- yttrium scandate [Ibca], N at the O position, at (0.12, 0.11, 0.16), Wyckoff 16f: r²SCAN with HSE06 band edges unpaired electrons (charge +3) 2, unpaired electrons (charge +2) 1, unpaired electrons (charge +1) 0.00, unpaired electrons (charge 0) 1, unpaired electrons (charge -1) 0.00
- SnMg$_2$S$_4$ [Pnma], Sb at the Sn position: r²SCAN with HSE06 band edges unpaired electrons (charge +1) 0.00, unpaired electrons (charge 0) 1, unpaired electrons (charge -1) 0.00
- CuYBaSe$_3$ [Cmcm], Cu antisite on the Y site: r²SCAN+rVV10 with HSE06 band edges unpaired electrons (charge 0) 0.00, unpaired electrons (charge -1) 1, unpaired electrons (charge -2) 0.00
- Pd$_3$Nb$_2$Se$_8$ [Pbam], Mo at the Nb position: r²SCAN with HSE06 band edges (remark: further charges may be stable) unpaired electrons (charge +1) 0.00, unpaired electrons (charge 0) 1